Calculated properties

[r2SCAN] La₅B₄N₉ (Pbcm, no. 57): volume = 13 Å³/atom
[r2SCAN] L12 Pt₃Er: bulk modulus = 196 GPa
[r2SCAN] Sr4Pd2Au (Cm): mean Bader charge (Sr) = 1.21 e, mean Bader charge (Pd) = -1.64 e, mean Bader charge (Au) = -1.57 e
[r2SCAN+rVV10] UAgRbSe₃ (Cmcm, no. 63): density = 6.51 g/cm³
[r2SCAN + SOC] OsRuTe₄ (P2/m, no. 10): valence spin splitting = 0.00 meV, valence spin splitting coefficient α = 0.00 eV Å, conduction spin splitting = 0.00 meV, conduction spin splitting coefficient α = 0.00 eV Å
[r2SCAN+U] Tl2PbPu3O12 (P-1): mean Bader charge (Tl) = 0.86 e, mean Bader charge (Pb) = 1.50 e, mean Bader charge (Pu) = 2.76 e, mean Bader charge (O) = -0.96 e
[r2SCAN] Ag2Au5Ga (Pbam): calculated band gap = 0.0 eV
[r2SCAN+rVV10] Bi₄Ca₁₂N₃S (Im3̄m, no. 229): electrons per atom (filled shells, S 3p) = 5.4, band centre from the Fermi level (filled shells, S 3p) = -5.44 eV
[r2SCAN] Y3RuZn (Fmmm): resistivity times mean free path along worst axis = 23.2 ×10⁻¹⁶ Ω m²
[r2SCAN] Ta₄GeC₂As (P6̄m2, no. 187): volume = 14 Å³/atom
[r2SCAN+rVV10] Rb2Ni2PtSe4 (Fmmm): electron density of states mass = 3.4 m_e, effective density of conduction states at 300 K = 1.6e+20 per cm³, distance to the next conduction band = 0.38 eV, hole mass = 1.7 m_e, hole density of states mass = 4.0 m_e, effective density of valence states at 300 K = 2e+20 per cm³
[r2SCAN + SOC] Zr3Co8Zn (R3m): magnetic anisotropy constant = 0.17 MJ/m³, magnetic anisotropy energy = 0.021 meV per magnetic atom, magnetic anisotropy field = 0.63 T, magnetic hardness parameter = 0.69, bound on the energy product = 89 kJ/m³, spin magnetisation = 0.67 T